Formula & Space group & Theory & Result \\
\hline
ordered Ba0.5Sr0.5Ga0.5Al0.5 & Amm2, orthorhombic & r2SCAN & nearest neighbours (Ga–Al) 2.60 Å; nearest neighbours (Sr–Ga) 3.42 Å; nearest neighbours (Ba–Al) 3.51 Å \\
Cs2UO2(P2O7) & Pmmn & r2SCAN & nearest neighbours (P–O) 1.48 Å; nearest neighbours (U–O) 1.79 Å; nearest neighbours (Cs–O) 3.04 Å \\
AsNiO4Tl & R-3, rhombohedral & r²SCAN+U & nearest neighbours (As–O) 1.67 Å; nearest neighbours (Ni–O) 2.06 Å; nearest neighbours (Tl–O) 2.89 Å \\
MgCo2V2O8 (magnesium cobalt vanadium oxide) & Pm, monoclinic & r²SCAN+U & nearest neighbours (V–O) 1.65 Å; nearest neighbours (Mg–O) 1.94 Å; nearest neighbours (Co–O) 2.02 Å \\
C8H15ClN4O3 & P-1, triclinic & r²SCAN+rVV10 & nearest neighbours (H–O) 0.98 Å; nearest neighbours (H–N) 1.01 Å; nearest neighbours (C–H) 1.08 Å; nearest neighbours (C–O) 1.24 Å; nearest neighbours (C–N) 1.29 Å; nearest neighbours (C–C) 1.38 Å \\
C4CoKO4 & C2/c, monoclinic & r2SCAN & nearest neighbours (C–O) 1.15 Å; nearest neighbours (Co–C) 1.73 Å; nearest neighbours (K–O) 2.75 Å \\
Ag4NiF7 & P-1 & r²SCAN+U & nearest neighbours (Ni–F) 1.93 Å; nearest neighbours (Ag–F) 2.18 Å \\
Ti-Ta-Nb compound Ti5TaNb2 & Cm, monoclinic & r2SCAN & nearest neighbours (Ti–Nb) 2.78 Å; nearest neighbours (Ti–Ta) 2.79 Å; nearest neighbours (Ti–Ti) 2.80 Å \\
Bi2MoO10Te2 & C2/c, monoclinic & r²SCAN+rVV10 & nearest neighbours (Mo–O) 1.75 Å; nearest neighbours (Te–O) 1.88 Å; nearest neighbours (Bi–O) 2.26 Å \\
La-Ni-Cu compound La4Ni2Cu5 & P2/m, monoclinic & r2SCAN & nearest neighbours (Ni–Ni) 2.37 Å; nearest neighbours (Cu–Cu) 2.38 Å; nearest neighbours (Ni–Cu) 2.42 Å; nearest neighbours (La–Ni) 2.93 Å; nearest neighbours (La–Cu) 2.98 Å \\
Ca-Rh-In compound CaRh4In3 & P4/mmm, tetragonal & r2SCAN & nearest neighbours (Rh–In) 2.75 Å; nearest neighbours (Ca–Rh) 2.86 Å \\
Y2ScTe2 (yttrium scandium telluride) & P4/mbm, tetragonal & r²SCAN+rVV10 & nearest neighbours (Y–Te) 3.02 Å; nearest neighbours (Sc–Te) 3.07 Å \\